First-principles data

compound, case, functional, remark, result
H-Si(111) surface with each top Si atom singly terminated, "etch step (*Si)3Si(NH2) + H2O(g) → (*Si)2Si(NH2)(OH) + *SiH (H2O breaking the Si-Si back bond), simulation cell of 1.15 nm²", HSE06-D3(BJ)//r²SCAN+rVV10, "its k-points omit Γ, so the gap may be too wide", "calculated gap of the thin slab with its surface states (before the step) 1.85 eV; highest occupied level of the slab (before the step, relative to vacuum) -5.04 eV; lowest unoccupied level of the slab (before the step, relative to vacuum) -3.19 eV; calculated gap of the thin slab with its surface states (at the transition state) 1.56 eV; calculated gap of the thin slab with its surface states (with the products adsorbed) 1.91 eV"
amorphous SiO2 with 4.1 Si-CH3 per nm², "etch step (*O)2Si(CH3)2 + HF(g) → (*O)SiF(CH3)2 + *OH (HF breaking the Si-O back bond), at the Si that starts bonded to O at 1.64, O at 1.65, C at 1.84 and C at 1.85 Å, whose 1.65 Å bond breaks, 1.45 nm² cell", HSE06-D3(BJ)//r²SCAN+rVV10, may include the release of crowding strain; one patch of a glass that a learned potential made; one site of one small amorphous model, calculated gap of the thin slab with its surface states (with the products adsorbed) 7.13 eV
β-Si3N4(0001) with OH and NH coverages of 6.0 and 6.0 nm⁻², "etch step (*N)2(*NH)Si(OH) + HF(g) → (*N)2SiF(OH)···*NH2 (HF adding across the Si-N back bond (to *NH), with a neighbouring group of the surface as the proton's relay), simulation cell of 1.50 nm²", HSE06-D3(BJ)//r²SCAN+rVV10, "one edge is a state of the slab's back; the surface is metastable, as it has a lower form", "calculated gap of the thin slab with its surface states (before the step) 5.02 eV; highest occupied level of the slab (before the step, relative to vacuum) -7.26 eV; lowest unoccupied level of the slab (before the step, relative to vacuum) -2.24 eV; calculated gap of the thin slab with its surface states (with the products adsorbed) 5.02 eV"